gas-phase dissociation Y(iPr)Cl2 → YCl2 + iPr
functional: B2GP-PLYP-D3(BJ)//ωB97X-D3(BJ)
remark: not checked against measurements
ΔE_diss(0 K): 2.54 eV

amorphous indium gallium zinc oxide with an atomic ratio of In:Ga:Zn = 3:2:1, Ga atom (with a share of the trapped electrons; neighbours O at 1.88, 1.89 and 1.98 Å; nearest metal Ga at 2.54 Å; 4.27 Å from the defect) at an O vacancy holding one H (charge -1; as H on metal; the missing O was bonded to 2 In and 2 Ga; nearest metals Ga at 1.7 Å, Ga at 1.9 Å, In at 2.9 Å, In at 3.4 Å and In at 3.4 Å)
functional: LAK ΔSCF on r²SCAN geometries
remark: not checked against measurements; a learned potential made the glass; it may ionize in a larger cell; metals trap two of the electrons, and in HSE06 such forms are almost never as stable as charge +1; includes a lasting rearrangement of the glass; without the cell's charged background, about 0.2 eV higher per unit of positive charge
Ga 2p chemical shift in binding energy, referenced to the average of all Ga sites in the defect-free film: -0.61 eV

amorphous indium gallium zinc oxide with an atomic ratio of In:Ga:Zn = 3:1:1, Ga atom (bonded to 5 O; 3.85 Å from the defect) at an O vacancy holding two H (charge 0; as two H on metals; the missing O was bonded to 4 In; nearest metals In at 2.1 Å, In at 2.2 Å, In at 2.4 Å, In at 2.6 Å and In at 3.8 Å)
functional: r2SCAN
remark: such values missed their lab check; a learned potential made the glass; the structure isn't a minimum in HSE06
⁷¹Ga quadrupole coupling constant (C_Q): -17.2 MHz
quadrupolar asymmetry parameter η_Q: 0.76

beta-silicon nitride, Hg_Si, charge -1, spin 1/2, about Cs symmetry, nucleus: Si with 4 N at 1.66 to 1.75 Å, 4.17 Å from the atom with the most spin, mean of 2 alike
functional: HSE06
remark: the isotropic part lacks core polarization
²⁹Si HFC A_xx (principal value of smallest magnitude): 1.60 MHz
²⁹Si hyperfine parameter A_2 (principal values ordered by magnitude): 3.26 MHz
largest-magnitude principal value of the ²⁹Si hyperfine tensor: 3.58 MHz

Ta substituting for Ru at the Σ3 (111)[1-10] symmetric tilt grain boundary in CsCl-type RuAl, 6.49 solute atoms per nm²
functional: r²SCAN + Landauer transport
remark: this method missed its lab check on pure metals' clean boundaries; may not be converged
added area-specific resistance vs. the undoped boundary: 2.2 fΩ m²
RA product: 3.71 fΩ m²
average electron reflection coefficient: 83.7 %
Landauer conductance per unit cross-sectional area: 0.2258 ×10¹⁵ S/m²

a-GaZnO (Ga:Zn = 1:5), Zn atom (with a share of the trapped electrons; neighbours O at 1.89 and 1.93 Å; nearest metal Ga at 2.45 Å; 1.57 Å from the defect) at an O vacancy (charge 0; the missing O was bonded to 1 Ga and 2 Zn; nearest metals Zn at 1.6 Å, Zn at 1.6 Å, Ga at 1.6 Å, Zn at 3.2 Å and Zn at 3.4 Å)
functional: HSE06 ΔSCF on r²SCAN geometries
remark: not checked against measurements; a learned potential made the glass
Zn 2p chemical shift in binding energy, referenced to the average of all Zn sites in the defect-free film: 0.36 eV

Cu single adatom on anatase TiO2 (101), no adsorbates
functional: r²SCAN+rVV10
remark: this method missed its lab check on barriers
hopping diffusion barrier E_hop along the lowest-barrier direction: 1.145 eV

breaking of the Si-O bond in a cluster model of SiO2, SiF3-OSi(OH)3, on reaction with HF2⁻ in the aqueous phase, 6 further explicit waters, etchant at 1 mol/L, associative path
functional: PBE0-D3(BJ)/SMD//B3LYP-D4
remark: this method missed its lab check
TS4 Gibbs energy ΔG referenced to the separate reactants at 25 °C (Si–O bond rupture): -17.7 kJ/mol
Gibbs free energy of the product complex relative to the separated reactants at 25 °C: -39.2 kJ/mol

cubic BN (F-43m) with C on 3.12% of the B sites (2.7×10²¹ cm⁻³), periodic array of neutral dopants, at the undoped r2SCAN lattice, site symmetry 3m, no spin-orbit coupling
functional: TASK on r²SCAN geometries
remark: not checked against measurements
doping-induced valence band edge shift (aligned at the host cores): 0.053 eV
retained spectral weight at the valence band maximum (VBM): 89 %
carbon character of the valence band edge: 0.6 %
exchange splitting of the valence band maximum (minority minus majority spin): 0.056 eV

LiNbO3-type lithium tantalate, P_Ta
functional: r2SCAN
QTAIM charge of the P atom with the defect in the +4 charge state: 3.90 e
QTAIM charge of the P atom with the defect in the +2 charge state: 3.88 e
QTAIM charge of the P atom with the defect in the 0 charge state: 3.85 e
QTAIM charge of the P atom with the defect in the -2 charge state: 2.38 e

a (001) superlattice of perovskite BaTiO3 and BaZrO3, 3 and 1 cation planes in turn, stress-free, space group Pmc21, pseudocubic axes a ≤ b
functional: PBEsol
remark: not checked against measurements
mean Ti polar displacement along the a axis: 0.154 Å
average b-axis polar displacement of titanium atoms: 0.154 Å
mean polar off-centring of titanium along the c axis: 0.000 Å

zinc-blende GaAs (F-43m), B on Ga's site next to a vacancy of Ga, charge -1, Cs symmetry
functional: PBEsol at r²SCAN's lattice
mean bond length d_B–As from the defect B to its 4 nearest As atoms (64-atom host supercell, 1×1×1 k-mesh): 2.162 Å

nitrogen vacancy with an added oxygen atom near the interface of Al2O3 deposited on GaN(0001), 0.9 Å into the GaN from interface 2, the N face, (000-1), of GaN against Al2O3
functional: HISS
remark: one site in one model; a lower state of another sort isn't counted; not checked against measurements
O BE w.r.t. isolated atom (Fermi level at GaN VB maximum, positive = bound): 5.53 eV

single Cr adatom on θ-TaN(0001), with a full layer of NH in the places of the next N
functional: r²SCAN+rVV10
remark: this method missed its lab check on barriers; the program warned about an electronic state; the slab's magnetism may be an artefact; an idealized termination
hopping diffusion barrier E_hop along the lowest-barrier direction: 1.035 eV

O vacancy close to the SiO2/Al0.25Ga0.75N interface for the two polar orientations of Al0.25Ga0.75N, 5.9 Å into the amorphous SiO2 from interface 1, the metal face, (0001), of Al0.25Ga0.75N against SiO2, total charge 0, reaction: among the atoms of Si-Si + H2, a step that breaks H-H and forms Si-H and Si-H
functional: RPBE
remark: one path at one site in one model; may include a change elsewhere in the stack; not checked against measurements
ΔE_FS vs. neutral site + H2(g): -2.16 eV

interstitial B at the tetragonal WSi2(110)/Ti-terminated TiN(111) interface, most stable interstitial site, one solute atom per 0.71 nm², matched at 4:9 surface cells, rotated by 0.2°, TiN strained by 1.2% and 0.4%
functional: r2SCAN
remark: not checked against measurements; an idealized interface, with no sites tried inside the TiN
ΔE_seg (bulk interstitial reference in WSi2, negative = segregation favored): -2.19 eV

V_O + N near the interface of a-ZrO2 on a-Al2O3, 0.1 Å into the amorphous Al2O3 from interface 1
functional: TASK
remark: one site in one model; a metastable level in HSE06; the same calculation in HSE06 missed its lab check
Fermi level above the amorphous ZrO2 VBM at which charge states +2 and +1 have equal formation energy: 1.10 eV
Fermi level above the amorphous ZrO2 VBM at which charge states +1 and 0 have equal formation energy: 1.36 eV

Si(100)-(2×1), with one H on each dimer atom, reaction Si-H* + Al(OiPr)3 → Si-Al(OiPr)2* + iPrOH (ligand exchange on a hydrogen-ended surface), 1.18 nm² cell
functional: HSE06-D3(BJ)//r²SCAN+rVV10
remark: not checked against measurements; crowded by its periodic images
activation energy from the adsorbed state: 0.87 eV
ΔE‡ relative to separated reactants: -0.03 eV
reverse barrier height measured from the adsorbed product state: 0.91 eV

amorphous Ta2O5 with 4.7 OH/nm², reaction O-H* + O-Ta(NtBu)(NEt2)2* → (O)2Ta(NtBu)(NEt2)* + HNEt2 (later ligand exchange; following O-H* + Ta(NtBu)(NEt2)3 → O-Ta(NtBu)(NEt2)2* + HNEt2; the grafted Ta is bonded to one O of the surface), 1.27 nm² cell
functional: r²SCAN+rVV10
remark: this method missed its lab check on barriers; may be largely strain; one patch of a glass that a learned potential made; other bonds change too; the starting surface has a lower form
energy barrier: 0.52 eV
reverse reaction barrier relative to the adsorbed product state: 0.83 eV
overall reaction barrier, maximum energy rise from any state to a subsequent state, including product desorption: 0.64 eV

gas-phase oxygen transfer Rh(acac)(cod) + N2O → RhO(acac)(cod) + N2, acac: acetylacetonate, cod: 1,5-cyclooctadiene
functional: transition-state theory with Eckart tunneling on PBE0-D3(BJ)//ωB97X-D3(BJ)
remark: the same calculation in ωB97M-V missed its lab check on rates; needs a change of spin, so may be far slower; a far lower saddle may exist
log10 of the HPL rate coefficient (cm³ molecule⁻¹ s⁻¹) on the triplet PES at 100 °C: -38.9
log10 of the HPL rate coefficient (cm³ molecule⁻¹ s⁻¹) on the triplet PES at 200 °C: -33.4
log10 of the HPL rate coefficient (cm³ molecule⁻¹ s⁻¹) on the triplet PES at 300 °C: -29.8
log10 of the HPL rate coefficient (cm³ molecule⁻¹ s⁻¹) on the triplet PES at 400 °C: -27.2

NbF5/Si-terminated NbSi2(10-12) with an H precoverage of 9.8 nm⁻², 1.53 nm² cell
functional: optB88-vdW//rev-vdW-DF2
remark: the same calculation in rev-vdW-DF2 missed its lab check on clean surfaces; it may split as it lands; a ligand has nearly left the adsorbed molecule; it binds differently on the clean surface
coverage-induced change in adsorption energy from the clean surface (positive if weaker): 0.12 eV

Al2O3/In0.5Ga0.5As(001) stack (As-terminated substrate), added O atom (bonded to 1 Ga at 1.82 Å and 1 In at 2.03 Å with an angle of 132°; 1.6 Å into the In0.5Ga0.5As from the interface) at an As dangling bond (backed by one As, one Ga and one In) with O in place of the As (charge -2; 1.6 Å into the In0.5Ga0.5As from the interface) in a stack
functional: r²SCAN ΔSCF on HSE06 geometries
remark: atoms' shifts narrowly missed their lab check; one small model of the interface; the alloy is an ordered stand-in; includes a wider rearrangement of the stack; includes this model's interface dipole
O 1s CLS vs. mean BE inside defect-free a-Al2O3: -4.01 eV

clean Rh(111) slab, etch step CF4(g) → CF3 (on 1 Rh) + F (on 3 Rh) (CF4 breaking its C-F bond), 0.99 nm² cell
functional: r²SCAN+rVV10
remark: r2SCAN+rVV10's magnetism here may be an artefact
atomic charge of the reacting C atom at the transition state from Bader analysis: 2.16 e
atomic charge of the reacting F atom at the transition state from Bader analysis: -0.64 e

germanium-I, S_Ge, in its lowest form at each charge
functional: r2SCAN
lowest eigenvalue of the elastic dipole tensor in charge state 0 (positive for lattice expansion): -2.5 eV
P_2 (q = 0), elastic dipole tensor eigenvalue with P_1 ≤ P_2 ≤ P_3 (positive for expansion): -2.5 eV
largest principal value of the elastic dipole tensor in charge state 0 (positive for lattice expansion): 9.8 eV